Simulation summary

substitutional Si on Al sites at the Σ3 (111)[1-10] STGB in CsCl-structured RuAl, 1.62 solute atoms per nm² | DFT-PBEsol (remark: not checked against measurements; the solute's site lies off the boundary plane) | segregation energy from the same sort of site in bulk RuAl (negative if bound) (most stable site): 0.09 eV